Calculations on ZrNiCuZn (F-43m) with DFT (r2SCAN) yield an electronic density of states near the Fermi level (within about 0.2 eV) of 0.741 states/eV per atom, a Fermi-surface average of v_F of 3.644 10⁵ m/s, a direction-averaged Drude plasma frequency of 4.404 eV and an orientation-averaged ρλ product of 10.26 10⁻¹⁶ Ω m². Calculations on AlB4P3As2 (R3m) (at 6 GPa) with DFT-PBEsol yield a calculated energy band gap of 0.0 eV. With hybrid DFT (HSE06), we obtain for AuInBi (P6_3mc) a lowest zone-center optical phonon frequency (negative if imaginary) of 24.20 cm⁻¹. Calculations on hexagonal HfB2 (-3% uniaxial strain along [11-20]) with hybrid DFT (HSE06) yield a calculated energy band gap of 0.0 eV. Experimentally, unstrained HfB2 (P6/mmm) has a band gap of 0 eV (a metal, no gap). With PET-OMat-S+D3(BJ) (machine-learned potential), we obtain for Li2MgH4 (I4/mmm) a mean atomic volume of 10 Å³ per atom. Calculations on β-Co2As2O7 (C2/m) with HISS yield a highest spin magnetic moment among all atomic sites of 2.742 Bohr magnetons. With SevenNet-l3i5+D3(BJ) (machine-learned potential), we obtain for BeCdHg3S5 (R3m) a K_0 of 61 GPa. Calculations on CaLuS2 (P6_3/mmc) with MS2 yield a calculated energy band gap of 0.0 eV. With DFT (r2SCAN), we obtain for BGa3P3Sb (P3m1) a formation energy of -0.1 eV/atom. With EV93, we obtain for GeGaSbSe (P3m1) a directional harmonic mean hole mass ⟨1/m_h*⟩⁻¹ of 0.288 m₀. Calculations on Li2HgSnSeTe3 (Cm) (+1.6% uniaxial strain along [010]) with hybrid DFT (HSE06) (remark: without LO-TO splitting) yield an ω_max(Γ) of 342 cm⁻¹. With DFT (LDA), we obtain for Cd5MgS4Se2 (Pmm2) a directional harmonic mean hole mass ⟨1/m_h*⟩⁻¹ of 0.279 m₀. With r2SCAN+SOC, we obtain for Zr3HfSi4 (Pm) an electronic density of states near the Fermi level (within about 0.2 eV) of 0.226 states/eV per atom. Calculations on Sb4AlNAs4 (I-4) (+1% uniaxial strain along [110]) with PET-OMAD-S (machine-learned potential) (remark: doubtful: the cells may differ in a second way, such as a distortion that only some of them made, so their differences needn't come from the stated change; without LO-TO splitting) yield an ω_max(Γ) of 377 cm⁻¹. Calculations on SiC (Imm2) (at 5 GPa) with GFN1-xTB (tight binding) yield a lowest zone-center optical phonon frequency (negative if imaginary) of 249.0 cm⁻¹. With DFT (LDA), we obtain for SrCa2Sb2 (P-3m1) a formation energy of -1.1 eV/atom. Calculations on Ca6Se3O2 (C2/m) (-0.5% biaxial strain in the (001) plane) with r2SCANh yield a mean atomic volume of 23 Å³ per atom. Calculations on TaSb4 (C2/c) (on the lattice of VSb4) with PBEsol+SOC yield an electronic density of states near the Fermi level (within about 0.2 eV) of 0.441 states/eV per atom. With DFT (r2SCAN), we obtain for MgCdHg2S4 (I-42m) (remark: doubtful) a lattice thermal conductivity at room temperature, averaged over x, y and z of 1.238 W m⁻¹ K⁻¹, a phonon thermal conductivity κ_ph in the plane normal to c at room temperature of 1.403 W m⁻¹ K⁻¹, a c-axis κ_lat at room temperature of 0.909 W m⁻¹ K⁻¹ and a direction-averaged lattice contribution to the thermal conductivity at room temperature with every element isotopically pure of 1.249 W m⁻¹ K⁻¹. Calculations on chalcopyrite CuGaS2 (I-42d) with hybrid DFT (HSE06) yield a mass per unit volume of 4.324 g/cm3, a mean distance to the closest neighbouring atom of 2.301 Å, a lattice parameter a of 5.365 Å, a unit-cell edge length c of 10.53 Å and an average Cu-site bond length (4 nearest neighbors) of 2.326 Å. Experiment gives it a density of 4.37 g/cm³ (gallite, X-ray density) and a = 5.347, c = 10.474 Å (chalcopyrite, 298 K). With WC, we obtain for Sc3SeP2 (Immm) a mean atomic volume of 19 Å³ per atom. With hybrid DFT (HSE06), we obtain for Ta3NbMo2C6 (P3m1) a formation energy of -0.4 eV/atom. Calculations on InGaY2N4 (R3m) with DFT (r2SCAN) yield a directional harmonic mean hole mass ⟨1/m_h*⟩⁻¹ of 0.430 m₀. Calculations on BeZnTe2 (Pmc2_1) with HSEsol yield a mean atomic volume of 25 Å³ per atom. With DFT (r2SCAN), we obtain for Na3HF2 (Immm) (-1.6% uniaxial strain along [001]) a lattice parameter a of 3.306 Å, a length of lattice vector b of 4.653 Å, a unit-cell edge length c of 9.711 Å, a mass per unit volume of 2.400 g/cm3, a mean distance to the closest neighbouring atom of 2.299 Å and a shortest H–neighbor distance in the first coordination shell of 2.326 Å. Calculations on TaAlC2 (P4/mmm) with HISS+SOC yield a calculated energy band gap of 0.0 eV. With optB86b-vdW, we obtain for Ba4AsBr2Cl3 (Imm2) (remark: doubtful: it includes the strain energy of another functional's geometry) a formation energy of -2.3 eV/atom. Calculations on SrSnO3 (Cmcm) with DFT (r2SCAN) yield a formation energy of -2.4 eV/atom. Calculations on TiTe2 (P6_3/mmc) with r2SCAN+rVV10 (remark: doubtful) yield a unit-cell edge length c of 13.38 Å. Calculations on HfSnO4 (P2_1/c) with hybrid DFT (HSE06) yield a calculated energy band gap of 4.4 eV. With DFT (LDA), we obtain for LiScBr4 (P2/m) a formation energy of -2.0 eV/atom. Calculations on FeNiSi8 (Cmmm) with DFT (r2SCAN) yield a mean atomic volume of 14 Å³ per atom.